DFT results

r2SCAN+rVV10 gives B-for-Al substitution at the (21-30) 180° domain wall of wurtzite-structure AlN (an IDB* with a kink every 2½ cells, whose step moves those kinks, charge 0, one defect per 82 Å² of wall) a shortest bond of B (at its best place at the wall) of 1.64 Å, a Bader charge of B (at its best place at the wall) of 2.20 e, a shortest bond of B (in its preferred domain) of 1.66 Å and a Bader charge of B (in its preferred domain) of 2.18 e. r2SCAN+rVV10 predicts that a substitutional B–Sc pair on Al sites at the 180° (21-30) domain wall of wurtzite AlN (an IDB* with a kink every 2½ cells, whose step moves those kinks, charge 0, defect at (0.333, 0.667, 0) and (-0.333, 0.333, -0.5) of the non-polar parent's cell, one defect per 82 Å² of wall) has a shortest bond of B (at its best place at the wall) of 1.57 Å, a Bader charge of B (at its best place at the wall) of 2.20 e, a shortest bond of Sc (at its best place at the wall) of 2.03 Å, a Bader charge of Sc (at its best place at the wall) of 1.89 e, a shortest bond of B (in its preferred domain) of 1.59 Å and a Bader charge of B (in its preferred domain) of 2.18 e.